Calculated properties

Calculations on Br adsorbed on clean Si(100)-p(2×2) with tilted dimers, 6.8 atoms/nm² (1.18 nm² surface cell) with r²SCAN+rVV10 yield a broken back-bond count per simulation cell of 0.0.
With r²SCAN+rVV10, we obtain for an originally pristine β-phase Si3N4(10-10) surface that has adsorbed 1.5 HCl per square nanometer (1.32 nm² surface cell) (remark: a rebuilt layer, which a real surface needn't reach) a broken back-bond count per simulation cell of 3.
Calculations on a rearranged form of amorphous Al2O3 with OH, after adsorbing 5.4 HCl per nm² (1.11 nm² cell) with r²SCAN+rVV10 (remark: a rebuilt layer, which a real surface needn't reach; one patch of a glass that a learned potential made) yield a broken back-bond count per simulation cell of 4.
With r²SCAN+rVV10, we obtain for initially bare W(110), after adsorbing 1.2 F per nm² (0.85 nm² cell) a broken back-bond count per simulation cell of 0.0.
Calculations on initially bare Cu(110), after adsorbing 1.4 F per nm² (0.72 nm² cell) with r²SCAN+rVV10 yield a broken back-bond count per simulation cell of 0.0.
With r²SCAN+rVV10, we obtain for aminated m-HfO2(001) (initially 3.8 μ-NH2 nm⁻² and 3.8 μ-OH nm⁻²) at an adsorbed HF coverage of 1.9 nm⁻² (1.05 nm² surface cell) (remark: a rebuilt layer, which a real surface needn't reach; the starting surface has a lower form) a broken back-bond count per simulation cell of 2.
Calculations on the Mo(110) surface carrying 14.3 adsorbed sulfur atoms per nm², with no termination before adsorption (0.84 nm² surface cell) with r²SCAN+rVV10 (remark: a rebuilt layer, which a real surface needn't reach) yield a broken back-bond count per simulation cell of 9.
Calculations on rearranged bare β-Ga2O3(010) after HBr adsorption to a coverage of 7.3 nm⁻² (1.37 nm² surface cell) with r²SCAN+rVV10 (remark: a rebuilt layer, which a real surface needn't reach) yield a broken back-bond count per simulation cell of 15.
With r²SCAN+rVV10, we obtain for the (0001) face of low quartz (SiO2), initially adsorbate-free and closed by Si–O–Si linkages, with HBr adsorbed to an areal density of 4.9 nm⁻² (1.44 nm² surface cell) (remark: a rebuilt layer, which a real surface needn't reach) a broken back-bond count per simulation cell of 14.
Calculations on initially bare Si0.5Ge0.5(100), with buckled dimers (p(2×2)), after adsorbing 6.5 HF per nm² (1.23 nm² surface cell) with r²SCAN+rVV10 (remark: a rebuilt layer, which a real surface needn't reach; one random arrangement of the alloy) yield a broken back-bond count per simulation cell of 11.
With r²SCAN+rVV10, we obtain for m-ZrO2(-111) with 4.5 bridging OH nm⁻², after Br substitution of 4.5 OH nm⁻² (1.33 nm² surface cell) a broken back-bond count per simulation cell of 0.0.
Calculations on initially bare TiN(100), after adsorbing 2.8 Br per nm² (0.71 nm² cell) with r²SCAN+rVV10 yield a broken back-bond count per simulation cell of 0.0.
With r²SCAN+rVV10, we obtain for N adsorbed on clean Ge(100)-p(2×2) with tilted dimers, 6.3 atoms/nm² (1.28 nm² surface cell) (remark: a rebuilt layer, which a real surface needn't reach) a broken back-bond count per simulation cell of 16.
With r²SCAN+rVV10, we obtain for the Al(111) surface carrying 10.9 adsorbed bromine atoms per nm², with no termination before adsorption (0.83 nm² surface cell) (remark: a rebuilt layer, which a real surface needn't reach) a broken back-bond count per simulation cell of 17.
Calculations on the Rh(111) surface carrying 4.0 adsorbed hydrogen atoms per nm², with no termination before adsorption (0.75 nm² surface cell) with r²SCAN+rVV10 (remark: r2SCAN+rVV10's magnetism here may be an artefact) yield a broken back-bond count per simulation cell of 0.0.
With r²SCAN+rVV10, we obtain for initially bare AlN(10-10), after adsorbing 2.2 HCl per nm² (0.93 nm² cell) a broken back-bond count per simulation cell of 0.0.
With r²SCAN+rVV10, we obtain for iodine-modified NiSi(010) (initially bare, 3.5 adsorbed I/nm², Pnma indexing with b as the smallest lattice constant) (1.13 nm² surface cell) (remark: a rebuilt layer, which a real surface needn't reach; the starting surface has a lower form) a broken back-bond count per simulation cell of 2.
With r²SCAN+rVV10, we obtain for the clean (100) surface of MgO following HCl adsorption to a coverage of 5.7 molecules/nm² (1.41 nm² surface cell) (remark: a rebuilt layer, which a real surface needn't reach) a broken back-bond count per simulation cell of 10.
With r²SCAN+rVV10, we obtain for initially bare GaN(10-10), after adsorbing 2.0 HCl per nm² (0.99 nm² cell) a broken back-bond count per simulation cell of 0.0.
With r²SCAN+rVV10, we obtain for hydroxylated wurtzite ZnO(0001), with 5.6 bridging OH per nm², after replacing 0.9 OH per nm² by Cl (1.08 nm² cell) (remark: a rebuilt layer, which a real surface needn't reach; the polar slab has an unscreened field) a broken back-bond count per simulation cell of 2.
With r²SCAN+rVV10, we obtain for the hydroxylated anatase TiO2(001) surface bearing 4.7 terminal OH/nm², after 4.7 OH/nm² were substituted by Br (1.28 nm² surface cell) a broken back-bond count per simulation cell of 0.0.
With r²SCAN+rVV10, we obtain for initially bare Ni(111), after adsorbing 1.6 H per nm² (0.62 nm² cell) a broken back-bond count per simulation cell of 0.0.
Calculations on the Pt(110) surface carrying 18.4 adsorbed chlorine atoms per nm², with no termination before adsorption (0.87 nm² surface cell) with r²SCAN+rVV10 (remark: a rebuilt layer, which a real surface needn't reach; its electronic state is in doubt; r2SCAN+rVV10's magnetism here may be an artefact) yield a broken back-bond count per simulation cell of 32.
With r²SCAN+rVV10, we obtain for GaAs (110) surface, bare before adsorption, with 4.4 × 10¹⁴ Cl atoms/cm² adsorbed (1.35 nm² surface cell) (remark: a rebuilt layer, which a real surface needn't reach) a broken back-bond count per simulation cell of 3.